First-principles data

| Formula | Space group | System | Functional | Remark | Result |
|---|---|---|---|---|---|
| ordered Mg₀.₂₅Cd₀.₅Hg₀.₂₅S | Pm, monoclinic | uniaxial strain ∥ [001]: -2.4% | r²SCAN | without LO-TO splitting | highest zone-center phonon 344 cm⁻¹ |
| HfPd6Cd | P4/mmm | - | LDA | - | volume 15.0 Å³ per atom |